We ran r²SCAN-D4//ωB97X-D3(BJ) on the gas-phase ion-pair formation e⁻ + GeH2(py) → GeH(py)⁺ + H⁻ + e⁻ (py: pyridine) (remark: not checked against measurements) and found that its Eth (thermochemical, 0 K) is 8.13 eV.